DFT results

MACE-MPA-0 (machine-learned potential) gives SrCa$_{2}$SnO (P4/mmm, No. 123) a bulk modulus of 56 GPa.
r²SCAN predicts that arsenopyrite-type RuSbS has a bulk modulus of 143 GPa.
PET-OMat-S (machine-learned potential) gives CsSbI$_{6}$ (R-3m, No. 166) a bulk modulus of 9 GPa.
PBEsol gives MgPb2SnSe3S (Pm) a bulk modulus of 51 GPa.
PBEsol predicts that KBaYWO$_{6}$ (F-43m, No. 216) has a bulk modulus of 146 GPa.
PBEsol predicts that SrCuGe2 (R-3m) has a bulk modulus of 63 GPa.
MACE-MPA-0 (machine-learned potential) predicts that CaPtZn2 (P4/mmm) has a bulk modulus of 71 GPa.
rVV10 predicts that ordered Sb$_{2}$STe$_{1.5}$Se$_{0.5}$ (Pm, No. 6) has a bulk modulus of 35 GPa.
PBEsol predicts that LaAgZnGa$_{2}$ (I-4m2, No. 119) has a bulk modulus of 86 GPa.
rev-vdW-DF2 gives Ge$_{2}$Sb$_{2}$Se$_{5}$ (R3m, No. 160) a bulk modulus of 35 GPa.
PET-MAD-S 1.6 (machine-learned potential) gives Cs$_{2}$LiOCl (P4/mmm, No. 123) a bulk modulus of 26 GPa.
MACE-MPA-0 (machine-learned potential) predicts that Ca2HfTaSb4 (P2/m) has a bulk modulus of 55 GPa.